Within DFT (PBEsol), a neutral cobalt-on-aluminum antisite (10-fold site) in hexagonal Al9AuCoCa (P-6m2) (24-atom cell) is found to have a DOS within ~0.4 eV of EF of 0.287 states/eV per atom.
Within DFT (PBE), an aluminum dopant on a germanium site in hexagonal AuLaGe (P63mc) (25% Al) is found to have a DOS within ~0.4 eV of EF of 0.460 states/eV per atom.
fcc Ca (Fm-3m) was studied in WC, where its DOS within ~0.4 eV of EF equals 1.186 states/eV per atom.
tetragonal Mn2ZnSe4 (I41/amd) was studied in DFT (PBE), where its DOS within ~0.4 eV of EF equals 0.444 states/eV per atom, its spin polarization near the Fermi level equals 60.51 % and its maximum site-projected spin moment equals 3.769 Bohr magnetons.
A neutral Se vacancy (3-fold site) in Mo4GaSe8 (F-43m) (26-atom cell) was studied in DFT (PBEsol) (remark: doubtful), where its DOS within ~0.4 eV of EF equals 0.378 states/eV per atom.
cubic Cu4AgZr (F-43m) was studied in AM05, where its DOS within ~0.4 eV of EF equals 0.455 states/eV per atom.
Within DFT-LDA, CsCl-type AlNi is found to have a DOS within ~0.4 eV of EF of 0.418 states/eV per atom.
Within LAK, a phosphorus dopant on a silicon site (site 6 of 7) in trigonal Sn2Ge3Si7 (P3m1) (14.3% P) is found to have a DOS within ~0.4 eV of EF of 0.140 states/eV per atom.
Within r²SCAN+rVV10+SOC, a platinum dopant on a palladium site in monoclinic NiPdSi2 (P21/m) (1 in 8) is found to have a DOS within ~0.4 eV of EF of 0.310 states/eV per atom.
orthorhombic Ni2Sr2SiGe (Pmm2) was studied in rev-vdW-DF2, where its DOS within ~0.4 eV of EF equals 0.813 states/eV per atom.
Within DFT (PBE), monoclinic Mo3TaW4 (Pm) is found to have a DOS within ~0.4 eV of EF of 0.543 states/eV per atom and an enthalpy of mixing ΔH_mix from the Ama2 end members WMo and WTa of -23.80 meV/atom.
orthorhombic Pb4Pd (Ccce) was studied in DFT (PBE) (remark: doubtful: the average over energy may be far from the value at the Fermi level itself, and can even change the other way), where its DOS within ~0.4 eV of EF equals 0.517 states/eV per atom.
MoNiSi (F-43m) was studied in rSCAN, where its DOS within ~0.4 eV of EF equals 0.591 states/eV per atom, its spin polarization near the Fermi level equals 45.59 % and its maximum site-projected spin moment equals 1.439 Bohr magnetons.
tetragonal Al4CuRu (P4/mmm) was studied in DFT (PBE), where its DOS within ~0.4 eV of EF equals 0.382 states/eV per atom.
Within DFT (PBE), orthorhombic VTiW2O8 (Cmmm) (remark: doubtful) is found to have a DOS within ~0.4 eV of EF of 0.527 states/eV per atom, a VRH shear modulus G of 117.5 GPa, a Young's modulus (Voigt–Reuss–Hill average) of 303.8 GPa, a Poisson's ratio νH in the Hill approximation of 0.293, a vL (polycrystal) of 7.290 km s⁻¹ and a transverse wave speed cT in a polycrystalline solid of 3.944 km s⁻¹.
Within DFT (PBEsol), a (10-10)-oriented α-Zr surface (P63/mmc) (13.8 Å film) is found to have a DOS within ~0.4 eV of EF of 1.313 states/eV per atom.
The neutral indium vacancy in rhombohedral AlInCTe (R3m) (28-atom cell) was studied in DFT (PBEsol), where its DOS within ~0.4 eV of EF equals 0.245 states/eV per atom.
The neutral strontium vacancy in rhombohedral ZrSrAs2 (R-3m) (28-atom cell) was studied in PBE+rVV10L, where its DOS within ~0.4 eV of EF equals 0.283 states/eV per atom.
Within DFT (PBEsol), a magnesium dopant on an indium site in rhombohedral GaInTe2 (R-3m) (1 in 7) is found to have a DOS within ~0.4 eV of EF of 0.397 states/eV per atom.
A manganese dopant on a titanium site in tetragonal Ti2ZrN3 (I4/mmm) (1 in 10) was studied in DFT (PBE), where its DOS within ~0.4 eV of EF equals 0.404 states/eV per atom, its spin polarization near the Fermi level equals -0.84 %, its net spin magnetic moment per cell equals 3.706 Bohr magnetons and its maximum site-projected spin moment equals 3.353 Bohr magnetons.
Within DFT (PBEsol), a tantalum dopant on a molybdenum site (next to 6 Mo and 2 W) in orthorhombic Mo3W (Immm) (6.67% Ta) is found to have a DOS within ~0.4 eV of EF of 0.553 states/eV per atom.
The neutral silicon vacancy (next to 3 Mo, 1 Nb, 5 Si and 1 W) in orthorhombic MoWNbSi6 (Fmm2) (27-atom cell) was studied in DFT (PBE), where its DOS within ~0.4 eV of EF equals 0.380 states/eV per atom.
tetragonal CdZnO2 (P4/mmm) was studied in optB88-vdW (remark: doubtful), where its DOS within ~0.4 eV of EF equals 0.036 states/eV per atom.
orthorhombic TaCrO4 (Cmmm) was studied in DFT (PBE), where its DOS within ~0.4 eV of EF equals 0.087 states/eV per atom, its spin polarization near the Fermi level equals 88.87 % and its maximum site-projected spin moment equals 3.012 Bohr magnetons.
Within DFT (PBEsol), the neutral arsenic vacancy in orthorhombic Nb2AsP (Imm2) (under -0.75% of biaxial strain in the (001) plane ({001} on the underlying tetragonal axes), 36-atom cell) is found to have a DOS within ~0.4 eV of EF of 0.379 states/eV per atom.
Within DFT (PBE), a neutral titanium-on-aluminum antisite (next to 7 Al and 5 Ti) in monoclinic Al3Ti (C2/m) (24-atom cell) is found to have a DOS within ~0.4 eV of EF of 0.680 states/eV per atom.
CsCl-type FeTi was studied in DFT (PBE), where its DOS within ~0.4 eV of EF equals 0.379 states/eV per atom.
hexagonal GaTi2 (P63/mmc) was studied in r²SCAN+SOC, where its DOS within ~0.4 eV of EF equals 0.973 states/eV per atom.
orthorhombic NbTiGe4 (F222) was studied in rev-vdW-DF2, where its DOS within ~0.4 eV of EF equals 0.372 states/eV per atom.
Within DFT (r2SCAN), a lead dopant on a tin site in tetragonal SnRuSr2O6 (I4/m) (1 in 4) is found to have a DOS within ~0.4 eV of EF of 0.207 states/eV per atom, a spin polarization near the Fermi level of -78.56 %, a net spin magnetic moment per cell of 8.07 Bohr magnetons and a maximum site-projected spin moment of 1.141 Bohr magnetons.
Within r²SCAN+D3(BJ), an antimony dopant on a sulfur site in monoclinic TaHfSSe3 (Cm) (16.7% Sb) is found to have a DOS within ~0.4 eV of EF of 0.325 states/eV per atom.
Within DFT (r2SCAN), hexagonal WNbSe2Te2 (P-6m2) (remark: doubtful) is found to have a DOS within ~0.4 eV of EF of 0.502 states/eV per atom.